Simulation summary

Formula & Case & Method & Remark & Result \\
\hline
amorphous SiO2 surface bearing 4.1 OH groups per nm² & reaction O-[C10H23Si]* + HfCl4 → O-HfCl3* + [C10H23Si]Cl at a full inhibitor layer of (dimethylamino)dimethyl(octyl)silane (bound by SiMe2(nOct)(NMe2) + H* → SiC10H23* + C2H7N; 2.8 per nm²), 1.45 nm² supercell, gas pressure 10 Pa & transition-state theory on HSE06-D3(BJ)//r2SCAN+rVV10 & not checked against measurements; an unconfirmed saddle; one patch of a glass that a learned potential made; the slab has a lower form; with estimated vibrations & log10(net TOF / s⁻¹) at 150 °C, without competing reactions -20.5; log10(net TOF / s⁻¹) at 250 °C, without competing reactions -16.8; log10(net TOF / s⁻¹) at 350 °C, without competing reactions -14.2 \\
clean tungsten (110) surface & reaction Si(OH)(OtBu)3 → Si(OH)(OtBu)2* + OtBu* (Si(OH)(OtBu)3 = tris(tert-butoxy)(hydroxy)silane) at a full inhibitor layer of (dimethylamino)trimethylsilane (bound by SiMe3(NMe2) → SiC5H14N* + ½ H2; 2.0 per nm²), less one molecule per cell,, surface cell area 1.48 nm² & rev-vdW-DF2//r2SCAN+rVV10 & not checked against measurements; an unconfirmed saddle & transition-state energy relative to the separated reactants 1.05 eV; surface reaction barrier starting from the adsorbed state 2.30 eV; inhibitor-induced shift in transition-state energy (inhibited minus uninhibited surface, each at its best site) 2.54 eV \\
amorphous MoO3 slab with a surface OH density of 4.1 per nm², modeling the native oxide on molybdenum & H2O adsorbed on a full inhibitor layer of acetic acid (bound by AcOH + OH* → C2H3O2* + H2O; 4.1 per nm²), surface cell area 1.46 nm² & r2SCAN+rVV10 & one patch of a glass that a learned potential made & nearest-neighbour distance from the molecule's H to surface O 2.01 Å; net molecular charge in the adsorbed state (Bader partitioning) -0.01 e \\
amorphous HfO2 surface bearing 6.7 OH groups per nm² & reaction O-H* + Hf(NEtMe)4 → O-Hf(NEtMe)3* + HNEtMe (Hf(NEtMe)4 = tetrakis(ethylmethylamido)hafnium) at a full inhibitor layer of ethanol (bound by EtOH + OH* → C2H5O* + H2O; 5.9 per nm²), less one molecule per cell,, 1.19 nm² supercell, gas pressure 10 Pa & transition-state theory on optB88-vdW//r2SCAN+rVV10 & not checked against measurements; crowded by its periodic images; one patch of a glass that a learned potential made; with estimated vibrations & log10(net TOF / s⁻¹) at 150 °C, without competing reactions -20.7; log10(net TOF / s⁻¹) at 250 °C, without competing reactions -18.1; log10(net TOF / s⁻¹) at 350 °C, without competing reactions -16.3 \\
clean ruthenium (0001) surface & tetrakis(ethylmethylamido)hafnium adsorbed on a full inhibitor layer of pyridine (bound by pyridine → pyridine*; 2.5 per nm²), 1.57 nm² supercell, gas pressure 10 Pa & transition-state theory on rev-vdW-DF2//r2SCAN+rVV10 & not checked against measurements; with estimated vibrations & log10(θ) at adsorption-desorption equilibrium for the intact molecule, 250 °C, reactions ignored -9.3 \\
bare (100) face of TiN & reaction Ru(cymene)(chd) → Ru(chd)* + cymene* (Ru(cymene)(chd) = (1,3-cyclohexadiene)(p-cymene)ruthenium) at a full inhibitor layer of acetylacetone (enol) (bound by Hacac → C5H7O2* + ½ H2; 3.4 per nm²), 1.78 nm² supercell, gas pressure 10 Pa & transition-state theory on rev-vdW-DF2//r2SCAN+rVV10 & not checked against measurements; a structure isn't fully relaxed; a surface atom is drawn up, over an unknown barrier; from a constrained structure, not a true saddle; its electronic state is in doubt; the final products' energy is unknown; the top may be a constrained point on the way into the layer; with estimated vibrations & log10(net TOF / s⁻¹) at 150 °C, without competing reactions -86.5; log10(net TOF / s⁻¹) at 250 °C, without competing reactions -70.5; log10(net TOF / s⁻¹) at 350 °C, without competing reactions -59.5 \\
β-Si3N4(0001) with 6.0 OH and 6.0 NH per nm², carrying the product of O-H* + Ru(PhEt)(Et-chd) → O-Ru(PhEt)(Et-chd·H)* & reaction Ru(PhEt)(Et-chd·H)* + H2 → RuH(PhEt)* + Et-chd·H2, surface cell area 1.50 nm² & HSE06-D3(BJ)//r2SCAN+rVV10 & not checked against measurements; a lower path may exist; the slab has a lower form & surface reaction barrier starting from the adsorbed state 0.69 eV; transition-state energy relative to the separated reactants 0.59 eV \\
Si(100)-(2×1), with one H on each dimer atom, carrying the product of Ru(dmbd)(CO)3 → Ru(dmbd)(CO)2* + CO & reaction Ru(dmbd)(CO)2* + H2 → Ru(dmbd)(CO)(H2)* + CO, 1.18 nm² supercell, gas pressure 10 Pa & transition-state theory on HSE06-D3(BJ)//r2SCAN+rVV10 & not checked against measurements; other bonds change too & log10(net TOF / s⁻¹) at 150 °C, without competing reactions -18.1; log10(net TOF / s⁻¹) at 250 °C, without competing reactions -13.7; log10(net TOF / s⁻¹) at 350 °C, without competing reactions -10.8; log10(net TOF / s⁻¹) at 450 °C, without competing reactions -8.7 \\
clean copper (111) surface & reaction HfCl4 → HfCl3* + Cl* at a full inhibitor layer of isopropanol (bound by iPrOH → C3H7O* + ½ H2; 3.4 per nm²), less one molecule per cell,, surface cell area 1.48 nm² & r2SCAN+rVV10 & not checked against measurements & ΔE, separated reactants → adsorbed products -1.00 eV \\